- amorphous In-Zn oxide (In:Zn = 1:2), O atom (bonded to 1 In and 3 Zn at 1.93 to 2.21 Å), defect-free, quenched sample 7: LAK on r2SCAN geometries (remark: such values missed their lab check; a learned potential made the glass) quadrupole coupling C_Q of ¹⁷O -1.23 MHz
- gaseous GaMe(OtBu), name: (tert-butoxo)(methyl)gallium: G0W0@ωB97X-D3(BJ)//ωB97X-D3(BJ) (remark: not checked against measurements) binding energy of occupied level 13 (counted from the highest, with levels of like energy grouped) 22.0 eV, binding energy of occupied level 14 (counted from the highest, with levels of like energy grouped) 22.3 eV, binding energy of occupied level 15 (counted from the highest, with levels of like energy grouped) 24.5 eV, binding energy of occupied level 16 (counted from the highest, with levels of like energy grouped) 25.7 eV, binding energy of occupied level 17 (counted from the highest, with levels of like energy grouped) 25.8 eV, binding energy of occupied level 18 (counted from the highest, with levels of like energy grouped) 29.8 eV